DFT results

We ran SevenNet-l3i5 (machine-learned potential) on BaSrYTaO6 in F-43m and found that its formation energy is -3.13 eV per atom.